Q: What does r²SCAN+U give for CdMn2SnO6 in R3?
A: The mean Bader basin volume V_Bader of Cd is 14.1 Å3, the mean Bader basin volume V_Bader of Mn is 8.2 Å3, the mean Bader basin volume V_Bader of Sn is 10.4 Å3 and the mean Bader basin volume V_Bader of O is 12.4 Å3.

Task: estimate the r²SCAN+rVV10 result for C16H24Mn2N2O10 in P-1.
Answer: mean Bader basin volume V_Bader of N 10.9 Å3, mean Bader basin volume V_Bader of H 6.1 Å3, mean Bader basin volume V_Bader of Mn 10.6 Å3, mean Bader basin volume V_Bader of C 7.2 Å3 and mean Bader basin volume V_Bader of O 16.0 Å3

Task: estimate the r²SCAN result for monoclinic LaPO4.
Answer: mean Bader basin volume V_Bader of La 17.6 Å3, mean Bader basin volume V_Bader of P 2.8 Å3 and mean Bader basin volume V_Bader of O 14.2 Å3

Q: What does r²SCAN give for LaNiRuSi2 in I-4m2?
A: The mean Bader basin volume V_Bader of La is 20.4 Å3, the mean Bader basin volume V_Bader of Ni is 13.8 Å3, the mean Bader basin volume V_Bader of Ru is 19.6 Å3 and the mean Bader basin volume V_Bader of Si is 15.7 Å3.

Q: What does r²SCAN+rVV10 give for KH2SI in Pmma?
A: The mean Bader basin volume V_Bader of K is 23.1 Å3, the mean Bader basin volume V_Bader of H is 7.0 Å3, the mean Bader basin volume V_Bader of S is 34.3 Å3 and the mean Bader basin volume V_Bader of I is 58.5 Å3.

Task: estimate the r²SCAN result for V5Cr4 in I4/mmm.
Answer: mean Bader basin volume V_Bader of V 11.9 Å3 and mean Bader basin volume V_Bader of Cr 13.4 Å3

Task: estimate the r²SCAN+U result for Sr2Fe2(PO4)3F2 in P-1.
Answer: mean Bader basin volume V_Bader of Sr 17.2 Å3, mean Bader basin volume V_Bader of Fe 7.3 Å3, mean Bader basin volume V_Bader of P 2.8 Å3, mean Bader basin volume V_Bader of O 15.4 Å3 and mean Bader basin volume V_Bader of F 13.8 Å3

Task: estimate the r²SCAN+rVV10 result for C4H4O6Pb in P212121.
Answer: mean Bader basin volume V_Bader of Pb 21.1 Å3, mean Bader basin volume V_Bader of H 3.4 Å3, mean Bader basin volume V_Bader of C 5.3 Å3 and mean Bader basin volume V_Bader of O 14.5 Å3

Q: What does r²SCAN give for TiW5 in Cmmm?
A: The mean Bader basin volume V_Bader of Ti is 9.5 Å3 and the mean Bader basin volume V_Bader of W is 17.1 Å3.

Q: What does r²SCAN give for Ba2HgZnO2Se2 in P3m1?
A: The mean Bader basin volume V_Bader of Ba is 26.7 Å3, the mean Bader basin volume V_Bader of Hg is 25.7 Å3, the mean Bader basin volume V_Bader of Zn is 15.0 Å3, the mean Bader basin volume V_Bader of O is 17.6 Å3 and the mean Bader basin volume V_Bader of Se is 33.0 Å3.

Q: What does r²SCAN+rVV10 give for CdIn2Se4 in P-42m?
A: The mean Bader basin volume V_Bader of Cd is 21.9 Å3, the mean Bader basin volume V_Bader of In is 21.0 Å3 and the mean Bader basin volume V_Bader of Se is 34.0 Å3.

Q: What does r²SCAN give for VNi2B4 in Immm?
A: The mean Bader basin volume V_Bader of V is 7.8 Å3, the mean Bader basin volume V_Bader of Ni is 9.2 Å3 and the mean Bader basin volume V_Bader of B is 7.2 Å3.

Q: What does r²SCAN give for LaMn4Sn6 in I-42m?
A: The mean Bader basin volume V_Bader of La is 24.4 Å3, the mean Bader basin volume V_Bader of Mn is 14.2 Å3 and the mean Bader basin volume V_Bader of Sn is 27.5 Å3.

Task: estimate the r²SCAN+rVV10 result for C8H24N4O20P4 in P-1.
Answer: mean Bader basin volume V_Bader of C 6.4 Å3, mean Bader basin volume V_Bader of H 3.3 Å3, mean Bader basin volume V_Bader of P 3.0 Å3, mean Bader basin volume V_Bader of O 16.9 Å3 and mean Bader basin volume V_Bader of N 12.2 Å3

Q: What does r²SCAN give for Y3NiAl2 in Pnma?
A: The mean Bader basin volume V_Bader of Y is 18.7 Å3, the mean Bader basin volume V_Bader of Ni is 25.8 Å3 and the mean Bader basin volume V_Bader of Al is 30.3 Å3.

Task: estimate the r²SCAN result for YCuMg30O32 in P4/mmm.
Answer: mean Bader basin volume V_Bader of Y 11.0 Å3, mean Bader basin volume V_Bader of Cu 10.6 Å3, mean Bader basin volume V_Bader of Mg 4.5 Å3 and mean Bader basin volume V_Bader of O 14.2 Å3